Computed values

| Formula | System | Method | Remark | ¹⁷O NMR quadrupolar coupling parameter C_Q [MHz] | EFG asymmetry parameter η |
|---|---|---|---|---|---|
| amorphous InGaZnO4 of low density (4.75 g/cm³) | O atom (bonded to 2 In and 1 Ga; 1.91 Å from the defect) at interstitial H (charge -1; as a hydroxyl; nearest metals Zn at 2.4 Å, In at 2.6 Å, In at 2.6 Å, In at 2.9 Å and Zn at 3.2 Å) | r²SCAN | such values missed their lab check; a learned potential made the glass; it may ionize in a larger cell; metals trap two of the electrons, and in HSE06 such forms are almost never as stable as charge +1 | 4.45 | 0.30 |